Within RPBE//rev-vdW-DF2, the reaction Ru(C6H6)(chd)* → Ru(C6H6)* + chd* on Ru(0001) precovered with 7.5 NH per nm² (1.59 nm² cell, chd: 1,3-cyclohexadiene) (remark: the clean surface's value is doubtful; DFT didn't follow the whole path; it binds differently on the clean surface) is found to have an energy of the transition state less that on the clean surface, both relative to the gas of 1.21 eV.

Within rev-vdW-DF2, H abstraction from CH₃OH* to give CH₃O* and H* on Mo(110) bearing 1.7 PhEt per nm² (1.75 nm² cell, PhEt: ethylbenzene) (remark: this method missed its lab check on clean surfaces' barriers; the search may have missed a lower arrangement of the layer; the clean surface's cell may differ in width) is found to have an energy of the transition state less that on the clean surface, both relative to the gas of 0.13 eV.